Relaxed structures from a DFT study of W on Si's site at the Si core of the basal 90° Shockley partial in SiC (P63mc)

They can include metastable forms and reference structures, such as a clean host or a free molecule. Learned potentials proposed many of the starting structures, and made any amorphous part.

The defect in the dipole's cell (C448Si447W, charge +2), relaxed in r2SCAN:
896
Lattice="19.5304 -20.1947 -1.4829 17.7455 20.1947 1.5496 0 0 12.3107" pbc="T T T"
C 7.011 -2.981 -0.085
C 28.127 -2.624 -0.06
Si 5.335 -2.255 -0.105
Si 32.016 -2.141 -0.062
C 19.105 -17.969 -0.036
Si 20.907 -17.344 -0.037
C 20.985 -15.451 -0.012
C 15.691 -15.421 -0.015
Si 17.468 -14.797 -0.009
Si 22.778 -14.828 -0.005
C 17.499 -12.907 0.013
C 22.814 -12.922 0.022
Si 15.736 -12.274 0.014
Si 21.041 -12.288 0.02
Si 26.388 -12.32 0.045
C 10.427 -10.417 0.024
C 15.734 -10.397 0.033
C 21.05 -10.392 0.04
Si 13.961 -9.778 0.033
Si 19.269 -9.761 0.041
Si 24.615 -9.755 0.049
C 8.646 -7.953 0.005
Si 10.418 -7.357 0.038
C 31.817 -5.322 0.02
Si 6.935 -4.853 -0.033
Si 28.166 -4.641 0.018
C 33.754 -2.813 -0.014
C 26.397 -10.398 0.051
C 13.939 -7.901 0.052
C 19.247 -7.865 0.061
C 24.611 -7.833 0.065
C 29.973 -7.826 0.051
Si 15.693 -7.259 0.061
Si 21.016 -7.234 0.066
Si 26.391 -7.195 0.065
C 10.41 -5.509 0.062
C 15.641 -5.376 0.086
C 20.962 -5.341 0.088
C 26.374 -5.259 0.08
Si 12.136 -4.82 0.085
Si 17.386 -4.729 0.091
Si 22.726 -4.698 0.095
C 12.082 -2.935 0.133
C 17.272 -2.836 0.116
C 22.609 -2.802 0.125
Si 15.475 -2.22 0.126
Si 20.775 -2.187 0.12
Si 26.126 -2.068 0.129
C 20.57 -0.304 0.139
Si 18.759 0.323 0.13
Si 10.319 -2.409 0.157
C 15.251 -0.335 0.153
Si 13.423 0.277 0.199
Si 24.022 0.377 0.191
C 25.833 -0.222 0.294
C 9.895 -0.575 0.452
C 8.309 -0.559 1.101
C 29.634 -0.192 1.305
C 4.439 -2.877 1.446
Si 7.89 -2.393 1.441
Si 2.718 -2.214 1.449
C 2.932 -0.319 1.409
Si 4.763 0.292 1.363
Si 31.47 0.424 1.439
C 4.939 2.183 1.428
Si 6.78 2.766 1.437
Si 18.254 -17.328 1.506
C 23.657 -15.472 1.53
C 18.329 -15.44 1.526
Si 14.836 -14.771 1.528
Si 20.114 -14.811 1.531
C 14.856 -12.894 1.549
Si 7.766 -7.351 1.538
C 7.779 -5.496 1.521
C 31.071 -2.788 1.52
Si 34.688 -2.183 1.523
W 29.194 -2.081 1.502
C 34.882 -0.29 1.488
Si 36.695 0.336 1.498
C 31.593 2.285 1.499
Si 33.377 2.895 1.512
Si 28.161 3.027 1.523
C 6.82 4.675 1.494
C 28.178 4.866 1.54
Si 29.948 5.455 1.538
C 12.206 9.777 1.55
Si 10.43 10.427 1.543
Si 15.777 10.404 1.55
C 15.8 12.309 1.529
C 21.099 12.282 1.533
Si 17.588 12.929 1.526
Si 22.872 12.886 1.534
Si 12.247 12.959 1.525
C 17.646 14.824 1.504
C 22.908 14.762 1.51
Si 14.112 15.478 1.499
Si 19.44 15.451 1.499
C 19.558 17.348 1.467
Si 17.82 17.996 1.467
C 20.151 -12.913 1.555
C 25.487 -12.946 1.577
Si 13.091 -12.269 1.551
Si 18.383 -12.282 1.556
Si 23.711 -12.299 1.567
C 13.086 -10.406 1.568
C 18.387 -10.395 1.575
C 23.723 -10.391 1.583
Si 11.311 -9.806 1.566
Si 16.611 -9.764 1.576
Si 21.938 -9.758 1.583
Si 27.289 -9.758 1.594
C 11.3 -7.946 1.577
C 16.585 -7.876 1.597
C 21.924 -7.853 1.602
C 27.293 -7.82 1.602
Si 13.051 -7.298 1.593
Si 18.347 -7.244 1.603
Si 23.698 -7.217 1.607
Si 29.078 -7.197 1.59
C 13.016 -5.425 1.62
C 18.29 -5.357 1.626
C 23.658 -5.314 1.628
C 29.091 -5.224 1.578
Si 9.541 -4.918 1.602
Si 14.748 -4.753 1.63
Si 20.045 -4.716 1.632
Si 25.428 -4.657 1.633
Si 30.946 -4.709 1.561
C 10.509 2.084 1.648
C 21.245 2.229 1.646
C 26.428 2.389 1.636
Si 12.302 2.767 1.647
Si 17.695 2.837 1.64
Si 22.978 2.881 1.645
C 12.236 4.671 1.604
C 17.612 4.725 1.611
C 22.918 4.76 1.61
Si 8.627 5.283 1.561
Si 14.019 5.329 1.603
Si 19.375 5.365 1.607
Si 24.658 5.434 1.596
C 8.635 7.218 1.555
C 13.991 7.238 1.578
C 19.338 7.257 1.583
C 24.641 7.3 1.577
C 29.953 7.319 1.559
Si 12.204 7.859 1.569
Si 17.557 7.878 1.578
Si 22.866 7.895 1.579
Si 28.178 7.924 1.562
C 17.55 9.77 1.556
C 22.855 9.765 1.562
Si 21.088 10.396 1.555
Si 26.395 10.381 1.565
C 9.557 -3.088 1.667
C 14.648 -2.861 1.662
C 19.926 -2.822 1.656
C 25.328 -2.754 1.676
Si 12.864 -2.261 1.682
Si 18.115 -2.202 1.656
Si 23.451 -2.157 1.672
C 17.915 -0.317 1.67
C 23.213 -0.28 1.72
Si 16.099 0.308 1.683
Si 21.404 0.341 1.682
C 15.935 2.201 1.65
C 12.574 -0.378 1.764
Si 10.703 0.184 1.892
Si 26.608 0.554 1.87
Si 7.494 0.205 2.747
C 5.62 -0.361 2.874
Si 28.82 0.566 2.853
C 19.106 -17.969 3.042
Si 20.907 -17.344 3.041
Si 6.935 -4.853 3.045
C 7.011 -2.981 2.993
Si 5.335 -2.255 2.973
C 32.242 -0.261 2.984
Si 2.08 0.322 2.957
Si 34.057 0.358 3.025
C 7.685 2.104 2.967
C 2.243 2.213 2.98
C 34.209 2.242 3.048
C 29.015 2.397 3.038
Si 4.059 2.825 2.975
Si 5.931 5.33 3.034
C 14.978 14.84 3.043
C 20.29 14.806 3.043
Si 22.073 15.421 3.04
Si 16.787 15.463 3.039
C 16.901 17.363 3.012
C 20.985 -15.451 3.066
C 15.69 -15.424 3.063
Si 17.466 -14.799 3.069
Si 22.778 -14.828 3.073
C 17.499 -12.908 3.09
C 22.814 -12.922 3.1
Si 15.736 -12.274 3.092
Si 21.041 -12.288 3.098
Si 26.388 -12.32 3.123
C 10.427 -10.417 3.101
C 15.734 -10.397 3.111
C 21.05 -10.392 3.118
C 26.397 -10.398 3.13
Si 13.961 -9.778 3.111
Si 19.269 -9.761 3.119
Si 24.615 -9.755 3.127
C 8.646 -7.953 3.083
C 13.939 -7.901 3.129
C 19.247 -7.865 3.139
C 24.611 -7.833 3.143
C 29.973 -7.826 3.13
Si 10.418 -7.357 3.115
Si 15.692 -7.259 3.139
Si 21.016 -7.234 3.145
Si 26.39 -7.195 3.146
C 10.41 -5.509 3.139
C 31.817 -5.32 3.107
Si 28.16 -4.628 3.135
C 33.753 -2.814 3.071
C 28.113 -2.615 3.139
Si 32.014 -2.142 3.086
Si 9.544 2.69 3.139
Si 30.776 2.955 3.05
C 9.527 4.625 3.118
C 14.933 4.709 3.149
C 25.544 4.831 3.135
C 30.812 4.818 3.072
Si 11.319 5.293 3.133
Si 16.706 5.352 3.145
Si 22.025 5.383 3.145
Si 27.297 5.47 3.09
C 11.309 7.219 3.11
C 16.67 7.251 3.12
C 21.994 7.267 3.121
C 27.294 7.325 3.099
Si 9.53 7.858 3.094
Si 14.884 7.869 3.114
Si 20.217 7.883 3.118
Si 25.517 7.914 3.112
C 9.536 9.787 3.083
C 14.882 9.771 3.092
C 20.206 9.766 3.098
C 25.51 9.772 3.105
Si 13.106 10.409 3.086
Si 18.438 10.402 3.091
Si 23.736 10.386 3.098
C 13.127 12.327 3.068
C 18.457 12.298 3.069
C 23.738 12.258 3.078
Si 14.925 12.938 3.064
Si 20.236 12.917 3.067
C 15.641 -5.376 3.164
C 20.962 -5.341 3.166
C 26.371 -5.261 3.161
Si 12.136 -4.82 3.163
Si 17.386 -4.729 3.169
Si 22.725 -4.698 3.175
C 12.082 -2.935 3.211
C 17.272 -2.836 3.194
C 22.608 -2.802 3.207
Si 10.319 -2.409 3.234
Si 15.475 -2.22 3.203
Si 20.775 -2.188 3.199
Si 26.149 -2.071 3.231
C 15.251 -0.335 3.231
C 20.571 -0.304 3.217
Si 18.76 0.323 3.208
C 13.243 2.17 3.199
C 18.601 2.215 3.183
C 23.864 2.26 3.189
Si 15.015 2.817 3.184
Si 20.349 2.853 3.18
Si 25.563 2.976 3.176
C 20.273 4.737 3.151
Si 13.423 0.277 3.276
Si 24.032 0.377 3.271
C 25.846 -0.218 3.374
C 9.895 -0.575 3.53
C 8.309 -0.559 4.178
C 29.628 -0.194 4.39
Si 4.763 0.292 4.441
C 4.439 -2.877 4.524
Si 7.89 -2.393 4.519
Si 2.718 -2.214 4.527
C 2.932 -0.319 4.487
Si 31.422 0.399 4.515
C 4.939 2.183 4.506
Si 6.78 2.766 4.515
C 19.558 17.348 4.545
Si 17.82 17.996 4.546
C 18.009 19.892 4.519
Si 18.251 -17.33 4.583
C 23.657 -15.472 4.608
C 18.329 -15.441 4.604
Si 14.835 -14.773 4.606
Si 20.113 -14.812 4.609
C 14.856 -12.894 4.627
C 20.151 -12.914 4.632
Si 13.091 -12.269 4.629
Si 18.383 -12.282 4.633
Si 23.711 -12.298 4.645
C 13.086 -10.406 4.645
Si 11.311 -9.806 4.643
Si 7.766 -7.351 4.615
C 7.779 -5.496 4.598
Si 30.929 -4.669 4.644
C 31.004 -2.76 4.605
Si 34.688 -2.184 4.609
Si 29.226 -2.043 4.619
C 34.884 -0.291 4.567
Si 36.694 0.336 4.577
C 31.589 2.277 4.577
Si 33.368 2.888 4.591
Si 28.162 3.027 4.61
C 6.82 4.675 4.571
C 28.179 4.867 4.616
Si 8.627 5.283 4.639
Si 29.948 5.456 4.617
C 8.635 7.218 4.633
C 29.953 7.32 4.636
Si 12.204 7.859 4.647
Si 28.178 7.924 4.64
C 12.206 9.777 4.628
C 17.55 9.77 4.634
C 22.855 9.765 4.64
Si 10.43 10.428 4.622
Si 15.777 10.404 4.628
Si 21.088 10.396 4.633
Si 26.395 10.381 4.643
C 15.8 12.309 4.606
C 21.099 12.282 4.611
Si 17.588 12.929 4.604
Si 22.872 12.886 4.612
Si 12.247 12.96 4.607
C 17.646 14.823 4.582
C 22.908 14.762 4.588
Si 14.113 15.477 4.581
Si 19.44 15.45 4.577
C 25.487 -12.946 4.655
C 18.387 -10.395 4.653
C 23.723 -10.391 4.662
Si 16.611 -9.765 4.654
Si 21.939 -9.758 4.661
Si 27.289 -9.756 4.673
C 11.3 -7.946 4.654
C 16.585 -7.876 4.674
C 21.924 -7.853 4.68
C 27.294 -7.821 4.68
Si 13.051 -7.298 4.67
Si 18.347 -7.244 4.681
Si 23.699 -7.216 4.686
Si 29.078 -7.188 4.671
C 13.016 -5.426 4.698
C 18.29 -5.357 4.704
C 23.658 -5.313 4.706
C 29.092 -5.239 4.659
Si 9.541 -4.918 4.68
Si 14.748 -4.753 4.707
Si 20.045 -4.716 4.71
Si 25.429 -4.654 4.717
C 9.557 -3.088 4.744
C 14.648 -2.861 4.74
C 19.926 -2.823 4.735
Si 18.115 -2.202 4.735
C 17.915 -0.317 4.748
C 10.509 2.084 4.726
C 15.935 2.201 4.728
C 21.245 2.229 4.723
C 26.429 2.388 4.714
Si 12.302 2.767 4.725
Si 17.695 2.837 4.718
Si 22.979 2.88 4.723
C 12.235 4.671 4.682
C 17.612 4.725 4.689
C 22.919 4.76 4.687
Si 14.019 5.329 4.681
Si 19.375 5.365 4.685
Si 24.659 5.434 4.673
C 13.991 7.238 4.656
C 19.338 7.257 4.66
C 24.641 7.3 4.654
Si 17.557 7.878 4.656
Si 22.866 7.895 4.656
C 25.328 -2.751 4.76
Si 12.864 -2.261 4.76
Si 23.459 -2.157 4.753
C 12.574 -0.378 4.842
C 23.216 -0.279 4.796
Si 16.099 0.308 4.761
Si 21.407 0.341 4.759
Si 10.703 0.184 4.97
Si 26.617 0.549 4.966
Si 7.494 0.205 5.824
Si 28.829 0.557 5.895
C 5.62 -0.361 5.952
Si 2.079 0.321 6.035
C 7.685 2.104 6.045
C 19.105 -17.97 6.119
Si 20.906 -17.345 6.119
C 20.984 -15.452 6.144
C 15.689 -15.425 6.14
Si 17.465 -14.799 6.146
Si 6.935 -4.853 6.122
C 7.011 -2.981 6.071
C 33.741 -2.812 6.146
Si 5.335 -2.255 6.051
Si 31.983 -2.149 6.138
C 32.242 -0.263 6.057
Si 34.046 0.354 6.101
C 2.243 2.213 6.058
C 34.208 2.24 6.126
C 29.009 2.396 6.121
Si 4.059 2.825 6.053
Si 30.77 2.951 6.125
C 30.812 4.817 6.149
Si 5.931 5.33 6.112
C 13.127 12.327 6.147
C 18.457 12.298 6.146
Si 14.924 12.939 6.143
Si 20.236 12.917 6.145
C 14.978 14.839 6.122
C 20.29 14.806 6.121
Si 22.073 15.421 6.118
Si 16.786 15.462 6.117
C 16.902 17.362 6.091
Si 22.778 -14.828 6.151
C 17.498 -12.908 6.168
C 22.814 -12.922 6.178
Si 15.736 -12.274 6.169
Si 21.041 -12.288 6.176
Si 26.388 -12.319 6.201
C 10.427 -10.417 6.179
C 15.734 -10.397 6.188
C 21.05 -10.392 6.196
C 26.397 -10.398 6.207
Si 13.961 -9.778 6.189
Si 19.27 -9.761 6.196
Si 24.616 -9.753 6.205
C 8.646 -7.953 6.16
C 13.939 -7.901 6.207
C 19.247 -7.865 6.216
C 24.613 -7.832 6.22
C 29.973 -7.827 6.207
Si 10.418 -7.357 6.193
Si 15.692 -7.259 6.216
Si 21.016 -7.234 6.222
Si 26.394 -7.185 6.223
C 10.41 -5.509 6.217
C 15.641 -5.376 6.241
C 20.962 -5.341 6.244
C 26.38 -5.257 6.237
C 31.813 -5.318 6.181
Si 12.136 -4.819 6.24
Si 17.386 -4.729 6.247
Si 28.173 -4.585 6.197
C 28.167 -2.604 6.161
Si 9.544 2.69 6.217
C 9.527 4.625 6.196
C 14.933 4.709 6.226
C 20.273 4.737 6.228
C 25.544 4.831 6.212
Si 11.319 5.293 6.211
Si 16.706 5.352 6.222
Si 22.026 5.383 6.222
Si 27.297 5.47 6.168
C 11.309 7.219 6.188
C 16.67 7.251 6.198
C 21.994 7.267 6.199
C 27.294 7.325 6.177
Si 9.53 7.859 6.172
Si 14.884 7.869 6.192
Si 20.217 7.883 6.196
Si 25.517 7.914 6.189
C 9.536 9.787 6.161
C 14.882 9.771 6.17
C 20.206 9.766 6.175
C 25.51 9.772 6.183
Si 13.106 10.41 6.165
Si 18.438 10.402 6.169
Si 23.736 10.386 6.176
C 23.738 12.258 6.156
Si 22.726 -4.697 6.253
C 12.082 -2.935 6.288
C 17.272 -2.836 6.271
C 22.609 -2.801 6.285
Si 10.319 -2.409 6.312
Si 15.475 -2.22 6.281
Si 20.778 -2.187 6.277
Si 26.21 -2.073 6.293
C 15.251 -0.335 6.308
C 20.572 -0.304 6.294
Si 18.761 0.323 6.285
C 13.243 2.17 6.277
C 18.601 2.215 6.261
C 23.864 2.259 6.267
Si 15.015 2.817 6.262
Si 20.35 2.853 6.258
Si 25.563 2.975 6.252
Si 13.423 0.277 6.354
Si 24.036 0.373 6.35
C 25.836 -0.221 6.455
C 9.895 -0.575 6.608
C 8.309 -0.559 7.256
C 29.625 -0.196 7.458
Si 4.763 0.292 7.519
C 4.439 -2.877 7.602
Si 7.89 -2.393 7.597
Si 2.719 -2.214 7.604
C 2.932 -0.319 7.565
C 34.882 -0.291 7.644
Si 31.417 0.393 7.58
C 4.939 2.183 7.584
Si 6.78 2.766 7.593
C 6.82 4.675 7.649
C 19.558 17.348 7.623
Si 17.82 17.995 7.625
C 18.009 19.891 7.598
Si 18.251 -17.33 7.66
C 23.657 -15.472 7.686
C 18.329 -15.441 7.681
Si 14.835 -14.773 7.682
Si 20.113 -14.812 7.686
C 14.856 -12.894 7.704
C 20.15 -12.914 7.71
C 25.487 -12.946 7.732
Si 13.091 -12.269 7.706
Si 18.383 -12.282 7.711
Si 23.712 -12.298 7.722
C 13.086 -10.407 7.723
C 18.387 -10.395 7.731
C 23.724 -10.39 7.739
Si 11.311 -9.806 7.721
Si 16.611 -9.765 7.732
Si 21.939 -9.757 7.739
Si 27.289 -9.754 7.749
C 11.3 -7.946 7.732
Si 7.766 -7.351 7.693
Si 13.051 -7.298 7.748
Si 29.077 -7.18 7.744
C 7.779 -5.496 7.676
C 29.092 -5.237 7.731
Si 30.926 -4.666 7.716
C 31.002 -2.76 7.681
Si 34.682 -2.185 7.677
Si 29.217 -2.049 7.651
Si 36.691 0.335 7.654
C 31.588 2.275 7.653
Si 33.365 2.887 7.666
Si 28.162 3.028 7.68
C 28.178 4.869 7.696
Si 8.627 5.284 7.716
Si 29.948 5.455 7.694
C 8.635 7.218 7.71
C 13.991 7.238 7.734
C 19.338 7.257 7.738
C 24.642 7.3 7.732
C 29.953 7.32 7.714
Si 12.203 7.859 7.725
Si 17.557 7.878 7.733
Si 22.866 7.895 7.734
Si 28.178 7.924 7.718
C 12.206 9.777 7.705
C 17.55 9.77 7.712
C 22.855 9.765 7.717
Si 10.43 10.43 7.699
Si 15.777 10.404 7.706
Si 21.088 10.396 7.711
Si 26.395 10.381 7.721
C 15.8 12.308 7.684
C 21.099 12.282 7.688
Si 17.587 12.929 7.682
Si 22.872 12.886 7.69
Si 12.244 12.967 7.683
C 17.646 14.823 7.66
C 22.908 14.762 7.665
Si 14.106 15.481 7.657
Si 19.44 15.45 7.655
C 16.585 -7.876 7.752
C 21.925 -7.852 7.758
C 27.294 -7.819 7.757
Si 18.347 -7.244 7.758
Si 23.701 -7.214 7.763
C 13.016 -5.426 7.775
C 18.29 -5.357 7.781
C 23.661 -5.311 7.783
Si 9.541 -4.918 7.757
Si 14.748 -4.753 7.785
Si 20.045 -4.716 7.787
Si 25.436 -4.65 7.787
C 9.557 -3.088 7.822
C 14.648 -2.861 7.818
C 19.926 -2.823 7.811
C 25.346 -2.748 7.826
Si 12.864 -2.261 7.837
Si 18.115 -2.202 7.812
Si 23.472 -2.157 7.825
C 17.915 -0.317 7.825
Si 16.1 0.308 7.838
Si 21.407 0.34 7.837
C 10.509 2.084 7.804
C 15.935 2.201 7.806
C 21.245 2.229 7.801
C 26.428 2.39 7.792
Si 12.302 2.767 7.803
Si 17.695 2.837 7.796
Si 22.979 2.88 7.799
C 12.236 4.671 7.76
C 17.612 4.725 7.766
C 22.919 4.76 7.765
Si 14.019 5.329 7.759
Si 19.375 5.365 7.762
Si 24.659 5.434 7.75
C 12.574 -0.378 7.92
C 23.213 -0.28 7.874
Si 10.703 0.184 8.047
Si 26.614 0.548 8.033
Si 7.494 0.205 8.902
Si 28.824 0.558 8.946
C 5.62 -0.361 9.029
C 7.011 -2.981 9.148
Si 5.335 -2.255 9.128
C 32.238 -0.262 9.133
Si 2.079 0.322 9.113
C 7.685 2.104 9.123
C 2.242 2.213 9.136
Si 4.059 2.825 9.13
C 19.105 -17.969 9.197
Si 20.907 -17.344 9.196
C 20.984 -15.451 9.221
C 15.689 -15.424 9.218
Si 17.466 -14.799 9.223
Si 22.778 -14.828 9.228
C 17.499 -12.908 9.246
Si 15.736 -12.274 9.247
C 8.646 -7.953 9.238
Si 6.935 -4.853 9.2
C 33.743 -2.812 9.221
C 28.169 -2.606 9.227
Si 31.986 -2.148 9.195
Si 34.044 0.355 9.175
C 34.207 2.24 9.202
C 29.008 2.395 9.196
Si 30.769 2.951 9.196
C 30.812 4.817 9.227
Si 5.931 5.33 9.189
Si 27.297 5.47 9.245
Si 9.53 7.86 9.25
C 9.535 9.787 9.238
C 14.881 9.771 9.248
Si 13.106 10.411 9.241
Si 18.438 10.402 9.247
C 13.127 12.327 9.223
C 18.458 12.298 9.224
C 23.738 12.258 9.234
Si 14.923 12.94 9.219
Si 20.236 12.917 9.223
C 14.977 14.839 9.198
C 20.29 14.806 9.199
Si 22.073 15.421 9.195
Si 16.785 15.463 9.194
C 16.9 17.362 9.167
C 22.814 -12.922 9.255
Si 21.041 -12.287 9.253
Si 26.388 -12.319 9.278
C 10.427 -10.417 9.257
C 15.734 -10.397 9.266
C 21.05 -10.392 9.273
C 26.397 -10.398 9.284
Si 13.961 -9.778 9.266
Si 19.27 -9.761 9.274
Si 24.616 -9.752 9.282
C 13.939 -7.901 9.285
C 19.247 -7.865 9.294
C 24.613 -7.832 9.298
C 29.973 -7.827 9.283
Si 10.418 -7.357 9.271
Si 15.692 -7.259 9.294
Si 21.016 -7.234 9.299
Si 26.394 -7.186 9.298
C 10.41 -5.509 9.295
C 15.641 -5.376 9.319
C 20.963 -5.341 9.321
C 26.38 -5.256 9.314
C 31.814 -5.319 9.257
Si 12.136 -4.819 9.318
Si 17.386 -4.729 9.325
Si 22.727 -4.697 9.327
Si 28.174 -4.586 9.263
C 17.272 -2.836 9.349
C 18.601 2.215 9.339
C 23.863 2.259 9.345
Si 9.544 2.69 9.294
Si 15.015 2.817 9.339
Si 20.349 2.853 9.334
Si 25.562 2.975 9.326
C 9.527 4.625 9.274
C 14.933 4.709 9.304
C 20.273 4.737 9.306
C 25.544 4.831 9.291
Si 11.319 5.293 9.288
Si 16.706 5.352 9.3
Si 22.025 5.383 9.3
C 11.309 7.219 9.265
C 16.67 7.251 9.275
C 21.994 7.267 9.277
C 27.294 7.325 9.255
Si 14.884 7.869 9.269
Si 20.217 7.883 9.273
Si 25.517 7.914 9.267
C 20.206 9.766 9.253
C 25.51 9.772 9.261
Si 23.736 10.386 9.253
C 12.082 -2.935 9.366
C 22.61 -2.802 9.356
Si 10.319 -2.409 9.39
Si 15.475 -2.22 9.359
Si 20.777 -2.187 9.352
Si 26.21 -2.074 9.362
C 15.251 -0.335 9.386
C 20.57 -0.304 9.371
Si 13.423 0.277 9.432
Si 18.76 0.323 9.362
Si 24.032 0.373 9.424
C 13.243 2.17 9.355
C 25.834 -0.222 9.529
C 9.895 -0.575 9.685
C 8.309 -0.559 10.334
C 29.621 -0.191 10.529
C 2.932 -0.319 10.643
Si 4.763 0.292 10.596
Si 31.417 0.401 10.649
Si 18.254 -17.328 10.738
C 4.439 -2.877 10.679
Si 7.89 -2.393 10.674
Si 2.718 -2.214 10.681
Si 34.688 -2.184 10.747
Si 29.245 -2.039 10.674
C 34.879 -0.291 10.721
Si 36.692 0.336 10.732
C 4.939 2.183 10.661
C 31.588 2.277 10.729
Si 6.78 2.766 10.67
Si 33.367 2.888 10.741
C 6.82 4.675 10.726
C 17.646 14.823 10.736
C 22.908 14.762 10.743
Si 14.106 15.481 10.732
Si 19.44 15.45 10.732
C 19.558 17.348 10.7
Si 17.82 17.995 10.699
C 18.008 19.891 10.675
C 23.657 -15.472 10.763
C 18.329 -15.44 10.759
Si 14.836 -14.772 10.759
Si 20.114 -14.811 10.764
C 14.856 -12.894 10.782
C 20.151 -12.913 10.787
C 25.487 -12.946 10.81
Si 13.091 -12.269 10.784
Si 18.383 -12.282 10.788
Si 23.712 -12.298 10.8
C 13.086 -10.407 10.801
C 18.387 -10.394 10.808
C 23.723 -10.39 10.816
Si 11.311 -9.806 10.799
Si 16.611 -9.764 10.809
Si 21.939 -9.758 10.816
Si 27.289 -9.756 10.826
C 11.3 -7.946 10.81
C 16.585 -7.876 10.83
C 21.924 -7.852 10.835
C 27.294 -7.821 10.834
Si 7.766 -7.351 10.771
Si 13.051 -7.298 10.826
Si 18.347 -7.244 10.836
Si 23.699 -7.216 10.839
Si 29.079 -7.189 10.818
C 7.779 -5.496 10.754
C 29.094 -5.24 10.804
Si 9.541 -4.918 10.835
Si 30.931 -4.671 10.789
C 31.011 -2.761 10.755
Si 28.162 3.028 10.752
C 12.236 4.671 10.837
C 17.612 4.725 10.844
C 22.918 4.76 10.843
C 28.178 4.867 10.775
Si 8.627 5.284 10.794
Si 14.019 5.329 10.836
Si 19.375 5.365 10.84
Si 24.658 5.434 10.828
Si 29.949 5.455 10.77
C 8.635 7.218 10.788
C 13.991 7.238 10.811
C 19.338 7.257 10.816
C 24.641 7.3 10.81
C 29.953 7.319 10.792
Si 12.204 7.859 10.802
Si 17.557 7.878 10.811
Si 22.866 7.895 10.812
Si 28.178 7.924 10.795
C 12.206 9.777 10.783
C 17.55 9.77 10.789
C 22.855 9.765 10.795
Si 10.43 10.43 10.775
Si 15.777 10.404 10.783
Si 21.088 10.396 10.788
Si 26.395 10.381 10.798
C 15.8 12.308 10.761
C 21.099 12.282 10.766
Si 17.587 12.929 10.759
Si 22.872 12.886 10.767
Si 12.244 12.966 10.759
C 13.016 -5.426 10.853
C 18.29 -5.357 10.859
C 23.659 -5.313 10.861
Si 14.748 -4.753 10.863
Si 20.045 -4.716 10.865
Si 25.431 -4.655 10.858
C 9.557 -3.088 10.9
C 14.648 -2.861 10.895
C 19.927 -2.822 10.888
C 25.331 -2.752 10.893
Si 12.864 -2.261 10.915
Si 18.115 -2.202 10.889
Si 23.456 -2.156 10.897
C 17.915 -0.317 10.903
Si 16.099 0.308 10.916
Si 21.403 0.341 10.913
C 10.509 2.084 10.881
C 15.935 2.201 10.883
C 21.244 2.229 10.879
C 26.428 2.388 10.87
Si 12.302 2.767 10.88
Si 17.695 2.837 10.873
Si 22.978 2.881 10.876
C 12.574 -0.378 10.997
C 23.21 -0.28 10.951
Si 10.703 0.184 11.125
Si 26.593 0.549 11.1
Si 7.494 0.205 11.98
Si 28.805 0.575 11.996
C 5.62 -0.361 12.107
C 32.228 -0.259 12.212
Si 2.08 0.322 12.19
C 7.685 2.104 12.2
C 2.243 2.213 12.213
Si 4.059 2.825 12.208
C 16.902 17.362 12.244
Si 34.053 0.36 12.255
C 34.207 2.242 12.28
C 29.013 2.392 12.276
Si 30.774 2.953 12.273
C 30.812 4.816 12.305
Si 5.931 5.33 12.267
Si 27.297 5.47 12.324
C 11.309 7.219 12.343
C 27.293 7.325 12.333
Si 9.53 7.859 12.327
Si 14.884 7.869 12.347
Si 25.517 7.915 12.345
C 9.536 9.787 12.315
C 14.882 9.771 12.325
C 20.206 9.766 12.331
C 25.51 9.772 12.338
Si 13.106 10.409 12.318
Si 18.438 10.402 12.324
Si 23.736 10.386 12.331
C 13.127 12.326 12.3
C 18.457 12.298 12.302
C 23.738 12.258 12.312
Si 14.924 12.939 12.296
Si 20.236 12.917 12.3
C 14.978 14.839 12.275
C 20.29 14.806 12.276
Si 22.073 15.421 12.273
Si 16.786 15.463 12.271
C 13.243 2.17 12.432
C 18.601 2.215 12.416
C 23.862 2.26 12.423
Si 9.544 2.69 12.372
Si 15.015 2.817 12.417
Si 20.349 2.853 12.413
Si 25.561 2.976 12.406
C 9.527 4.625 12.351
C 14.933 4.709 12.382
C 20.273 4.737 12.384
C 25.543 4.831 12.368
Si 11.319 5.293 12.366
Si 16.706 5.352 12.378
Si 22.025 5.383 12.378
C 16.67 7.251 12.353
C 21.994 7.267 12.354
Si 20.217 7.883 12.351
C 18.009 19.892 13.752
